{"compound": "BiSbOSe2", "space_group": "Cmc2_1, No. 36", "method": "r2SCAN+D3(BJ)-ATM", "remark": "doubtful: it includes the strain energy of another functional's geometry", "energy relative to the composition-weighted average of Bi2OSe2 and Sb2OSe2 in their Cmc21 forms [meV/atom]": 23.89}